Task: estimate the DFT-r2SCAN result for orthorhombic LaLu2BiO6 in Pmn21.
Answer: cell volume per atom 15 Å^3/atom

Task: estimate the optB86b-vdW result for monoclinic ZrTeBr6 in C2.
Answer: cell volume per atom 35 Å^3/atom

Task: estimate the DFT-r2SCAN result for Fe(OH)2Cl in P-421m.
Answer: cell volume per atom 13 Å^3/atom

Task: estimate the rev-vdW-DF2 result for Cs5IBr4 in C2/m.
Answer: cell volume per atom 41 Å^3/atom